Simulation summary

cubic ordered GaSb0.25As0.75 (P-43m, no. 215)
functional: DFT (PBEsol)
ρ: 5.385 g cm⁻³
average nearest-neighbor distance: 2.489 Å
lattice constant a: 5.778 Å
mean distance between the antimony site and the 4 closest atoms: 2.585 Å

Ga3In2P5 (R3m)
functional: HSE03
calculated smallest direct gap: 1.324 eV
measured: Ga0.6In0.4P (alloy, F-43m): optical gap = 1.85 eV (continuous film 3-3.5 nm thick on GaP(111), ion-implanted and annealed, light absorption edge extrapolation)